osmium tribromide(10-10) surface [P63/mcm, #193], slab: large | r2SCAN | E_ads(H) from r2SCAN 0.70 eV | r²SCAN adsorption energy of CO -0.05 eV | r2SCAN adsorption energy of H relative to that of CO 0.76 eV
WAs2 [C2/m], (20-1) surface | r2SCAN | E_ads(H) from r2SCAN -0.18 eV | r²SCAN adsorption energy of OH 0.05 eV | r2SCAN adsorption energy of H relative to that of OH -0.24 eV
Ni3Pt6InSn2Sb6(11-20) surface [P-62m, #189] | r2SCAN | E_ads(H) from r2SCAN -0.50 eV | E_ads(S) from r2SCAN -0.39 eV | E_ads(H) − E_ads(S) (r2SCAN) -0.11 eV
PtIn(100) surface [C2/m, #12] | r2SCAN | E_ads(H) from r2SCAN -0.56 eV | E_ads(S) from r2SCAN -0.70 eV | E_ads(H) − E_ads(S) (r2SCAN) 0.14 eV
Ti4ON3(01-18) surface [R-3m, #166], slab: large | r2SCAN | E_ads(H) from r2SCAN -0.43 eV
NiPt6Zn2(001) surface [Amm2, #38] | r2SCAN | E_ads(H) from r2SCAN -0.67 eV | E_ads(O) from r2SCAN 1.10 eV | E_ads(H) − E_ads(O) (r2SCAN) -1.76 eV
Pt3Au(0001) surface [P-3m1, #164] | r2SCAN | E_ads(H) from r2SCAN 0.16 eV | E_ads(S) from r2SCAN -0.11 eV | E_ads(H) − E_ads(S) (r2SCAN) 0.27 eV
Sc3TiTa4C8 [C2/m, #12] | r2SCAN | E_ads(H) from r2SCAN -0.73 eV | E_ads(Cl) from r2SCAN -0.80 eV | E_ads(H) − E_ads(Cl) (r2SCAN) 0.07 eV